Y5Pd2Bi in I4/mcm by DFT (r2SCAN) → crystal density 6.84 g/cm^3, E_hull (compound itself excluded from the hull) 4 meV atom⁻¹, cohesion energy 4.64 eV atom⁻¹, DOS at the Fermi level 0.71 per eV per atom
Ge2H6BrCl in Pmc21 by r²SCAN+D4 → crystal density 2.61 g/cm^3, E_hull (compound itself excluded from the hull) 46 meV atom⁻¹
Al₂HfS₄ in P3m1 by r²SCAN+rVV10 → crystal density 3.84 g/cm^3, E_hull (compound itself excluded from the hull) 51 meV atom⁻¹, cohesion energy 5.13 eV atom⁻¹
BaGa2O4 in Ama2 by r²SCAN+U → crystal density 5.12 g/cm^3
IrSiP in Pmn2₁ by DFT (r2SCAN) → crystal density 9.17 g/cm^3, cohesion energy 5.69 eV atom⁻¹
PrMg₂PdGe in I4/mmm by DFT (r2SCAN) → crystal density 5.86 g/cm^3, E_hull (compound itself excluded from the hull) 4 meV atom⁻¹, DOS at the Fermi level 0.31 per eV per atom
Ra(N₃)₂ in C2/m by DFT (r2SCAN) → crystal density 4.04 g/cm^3, cohesion energy 4.48 eV atom⁻¹
Co₂Be in I4/mcm by DFT (PBE) → crystal density 7.37 g/cm^3, E_hull (compound itself excluded from the hull) 68 meV atom⁻¹, cohesion energy 4.72 eV atom⁻¹, DOS at the Fermi level 1.02 per eV per atom
MnAs in Fm3̄m by hybrid DFT (HSE06) → crystal density 5.83 g/cm^3; vs expt.: MnAs (P63/mmc): density 6.17 g/cm³ (powder, 293 K)
KBaBi in P6₃/mmc by r²SCAN+rVV10 → crystal density 5.34 g/cm^3, E_hull (compound itself excluded from the hull) -62 meV atom⁻¹, cohesion energy 2.84 eV atom⁻¹
Ca₂Mn₂CoAs₃ in Cmcm by DFT (r2SCAN) → crystal density 4.68 g/cm^3, E_hull (compound itself excluded from the hull) 82 meV atom⁻¹, cohesion energy 3.81 eV atom⁻¹, DOS at the Fermi level 0.14 per eV per atom
BaSmCuSe₃ in Cmcm by DFT (PBE) → crystal density 6.03 g/cm^3, E_hull (compound itself excluded from the hull) -59 meV atom⁻¹